DFT (r2SCAN) gives Cu4Au2Al in Cmmm, No. 65 a Vzz(Al) of -1.54 ×10²¹ V/m², an EFG asymmetry (Al) of 0.30, a modulus of the aluminum nuclear quadrupole coupling e²Qq/h of 5.45 MHz and a max. NQR freq. (Al) of 1.61 MHz.